Simulation summary

compound & system & functional & Si-As Wiberg bond order (bond to the leaving group) & intrinsic atomic orbital charge on the central Si [e] & intrinsic atomic orbital charge on the leaving As [e] \\
\hline
second transition state in the aqueous cleavage of the Si-As bond of Si(OH)3-AsH2 (a cluster model of arsenic-doped silicon) by OH⁻ & 3 further explicit waters, etchant at 1 mol/L, associative path; at this point: Si-As breaks & ωB97M-V/SMD//B3LYP-D4 & 0.44 & 1.76 & -0.50 \\